First-principles data

CsAgIn$_2$Cl$_8$ (R$\bar{3}$) was studied in r2SCAN+rVV10, where its principal component of the electric field gradient at the cesium site equals -1.40 ×10²¹ V/m², its EFG asymmetry (Cs) equals 0.00, its size of the Cs NMR quadrupolar coupling C$_Q$ equals 0.116 MHz, its highest ν$_{NQR}$(Cs) equals 0.025 MHz, its principal component of the electric field gradient at the silver site equals -0.34 ×10²¹ V/m² and its EFG asymmetry (Ag) equals 0.00.